TaSnSe₂ (#187) by MACE-MPA-0 (machine-learned potential) => volume per atom 24.1 Å³ per atom
ZrHfN2 (Pmmn) by PET-MAD-S 1.6 (machine-learned potential) => Hill-averaged shear modulus GH 131.7 GPa, Hill-averaged Young's modulus 328.1 GPa, Poisson's ratio νH in the Hill approximation 0.246, speed of sound (longitudinal, polycrystalline) 6.136 km s⁻¹, isotropic aggregate VS 3.562 km s⁻¹, θD from the mean sound velocity 515.3 K